First-principles data

PtAgBi6 (No. 148) by HSE (remark: doubtful) -> density of electronic states g(E) within roughly 0.4 eV on either side of the Fermi level 0.414 states/eV per atom
Y8Sb3PTe4 (No. 166), neutral vacancy on the antimony sublattice, 32 atoms per supercell by GGA-PBEsol -> density of electronic states g(E) within roughly 0.4 eV on either side of the Fermi level 0.443 states/eV per atom
YZrZn2, (110) film, approximately 7 Å thick, indexed in the unit cell of the ordered structure by WC -> density of electronic states g(E) within roughly 0.2 eV on either side of the Fermi level 1.213 states/eV per atom
ScCo2ZnGe2 (No. 164), substitutional aluminum on the cobalt site, substituted fraction x = 1/12 by r²SCAN -> substitutional energy 0.85 eV
Mg4HfAg5 (101) (No. 123), 12.5 Å thick layer by r²SCAN -> density of electronic states g(E) within roughly 0.2 eV on either side of the Fermi level 0.435 states/eV per atom
ZrSn3S7Se (Pm), sheet, 1 layer by rVV10 -> electron affinity 6.03 eV
ordered GaTeBr0.5I0.5 (No. 8), neutral iodine-on-bromine antisite defect, 36-atom supercell, referenced to the pure elements by r²SCAN+D4 -> E_f 0.41 eV
Mg6IrZn (I4/mmm), Sn substituting for Zn, 1 in 9 by HSE -> density of electronic states g(E) within roughly 0.4 eV on either side of the Fermi level 0.264 states/eV per atom
La3W2N6 (I4/mmm), (101) surface, 7.8 Å film by rev-vdW-DF2 (remark: doubtful: it includes the strain energy of another functional's geometry) -> E_surf 1.53 J/m2
Ag2RhI6 (No. 148) by HISS+SOC -> calculated band gap 0.00 eV
ScAgTe2 (11-20) (No. 160), 4.2 Å thick layer by LDA (remark: doubtful: it includes the strain energy of another functional's geometry) -> E_surf 0.42 J/m2
Mg4La2PtAg (No. 38) by r²SCAN+SOC -> density of electronic states g(E) within roughly 0.2 eV on either side of the Fermi level 0.519 states/eV per atom
MgNi5AsP (No. 15) by GGA-PBEsol -> density of electronic states g(E) within roughly 0.4 eV on either side of the Fermi level 0.593 states/eV per atom, maximum zone-centre phonon frequency ω_max of the modelled cell 441.7 cm⁻¹, mixing enthalpy with respect to Immm MgNi5P2 and Immm MgNi5As2 5.722 meV/atom
Pt2AuSn6 (10-10) (No. 162), 11.5 Å thick layer by LDA -> density of electronic states g(E) within roughly 0.2 eV on either side of the Fermi level 0.508 states/eV per atom
HfPd6Zn5 (010) (No. 65), 6.0 Å thick layer by r²SCAN+SOC (remark: doubtful: it includes the strain energy of another functional's geometry) -> E_surf 1.48 J/m2
Ti2Sn (No. 194), substitutional silver on the tin site, substituted fraction x = 1/12 by GGA-PBEsol (remark: doubtful) -> substitutional energy 1.58 eV
magnesium orthosilicate (No. 227), substitutional cadmium on the silicon site, dopant: Cd, 25% by PBEsol+D3(BJ) -> M_tot per cell 1.999 μB, maximum site-projected spin moment 0.354 μB
Y7Ni2Te2 (No. 44) by HISS -> volume 26.7 Å³ per atom
Sc2CoGa (No. 225) by GGA-PBEsol (remark: not the ground state) -> calculated band gap 0.00 eV
ordered In0.2Ga0.8As0.2Sb0.8 (11-20) (No. 160), 8.6 Å thick layer by LDA -> ionization potential 4.76 eV
NiSnBi, (11-20) film, about 8 Å thick (on the ordered crystal's own axes), with Sb for the outermost Sn by GGA-PBEsol -> mean nearest-neighbour distance 2.568 Å, thickness excluding van der Waals radii 6.615 Å, substituent–host nearest-neighbor distance in the film 2.479 Å
Co2Cu3Al2 (11-20) (No. 160), 6.5 Å thick layer by r²SCAN+rVV10 -> net spin moment 0.53 μ_B/atom
Sb2SSeI2 (No. 6) by PBEsol+D3(BJ) -> harmonic mean of the directional hole effective masses 1.991 m0
Ca2AgIn8 (No. 123), substitutional zinc on the indium site (site 2 of 3), substituted fraction x = 1/32 by r²SCAN -> lattice parameter along the a axis 4.796 Å, lattice parameter c 11.99 Å, average distance from the dopant site to its 12 nearest neighbors 3.237 Å, ΔV_atom/V_atom -0.974 %
Pd2Si (P31m), In substituting for Si (site 2 of 2), 1 in 9 by GGA-PBEsol -> lattice parameter along the a axis 6.552 Å, lattice parameter c 3.434 Å, average distance from the dopant site to its 9 nearest neighbors 2.721 Å, ΔV_atom/V_atom 2.267 %
Ta2WVS8 (P3m1), neutral S vacancy (site 1 of 8), 36-atom cell by rVV10 -> mean radial shift ⟨Δr⟩ of the defect's first neighbours (negative if inward) 0.194 Å, largest displacement of a host atom 0.527 Å
Sc2AlNbO7 (010) (No. 8), 13.3 Å thick layer by r²SCAN+rVV10 -> ionization potential 6.55 eV
KTl2Br3 (C2/m), Te substituting for Br (site 2 of 2), 1 in 15 by PET-OMat-S (machine-learned potential) -> substitutional energy 2.32 eV
Mo2SSeTe2 (Cm), sheet, 3 layers by rVV10 -> cleavage energy 0.50 J/m2
Cs2TiP2 (No. 72), substitutional vanadium on the titanium site, substituted fraction x = 1/6 by r²SCAN -> substitutional energy 1.18 eV
Cs2IrClBr5 (No. 107), neutral vacancy on the cesium sublattice, 36-atom supercell, referenced to the pure elements by HSE (remark: doubtful: it includes the strain energy of another functional's geometry) -> E_f 5.26 eV
ordered Hf0.75Zr0.25Se1.75Te0.25 (No. 156) by r²SCAN -> density of electronic states g(E) within roughly 0.4 eV on either side of the Fermi level 0.164 states/eV per atom